Computed values

| compound | space group | system | theory | result |
|---|---|---|---|---|
| CoNi2Ga3 | P4/mmm | - | HSEsol | density of states within about 0.2 eV of the Fermi energy 0.267 states/eV per atom |
| AuCa2Sr (110) | No. 99 | 10.6 Å thick film | vdW-DF3-opt2 | density of states within about 0.2 eV of the Fermi energy 0.931 states/eV per atom |
| GaHf2Mn3 (10-10) | No. 194 | 8.5 Å thick film | HSE | density of states within about 0.2 eV of the Fermi energy 0.459 states/eV per atom; spin polarization near E_F -14.50 %; max. atomic spin moment m_s 4.321 μ_B |
| Mo6Ta2Ti (10-10) | No. 162 | 13.3 Å thick film | HSE12s | density of states within about 0.2 eV of the Fermi energy 0.633 states/eV per atom |
| In2MgRh3 (010) | No. 65 | 6.7 Å thick film | v2-sregTM | density of states within about 0.2 eV of the Fermi energy 0.558 states/eV per atom |
| RhSr2Zn | No. 160 | - | GGA-PBEsol | density of states within about 0.2 eV of the Fermi energy 0.719 states/eV per atom; mean carrier speed at the Fermi energy 4.111 10⁵ m/s; modulus of rigidity (Hill average) 10.28 GPa; Hill-averaged Young's modulus 27.27 GPa; C11 67.73 GPa; C12 35.81 GPa |
| AlPt2Y (11-20) | No. 194 | 10.8 Å thick film | GGA-PBEsol | density of states within about 0.2 eV of the Fermi energy 0.481 states/eV per atom |
| Nb6Ta2Ti (001) | No. 12 | 15.1 Å thick film | GGA-PBEsol | density of states within about 0.2 eV of the Fermi energy 1.417 states/eV per atom |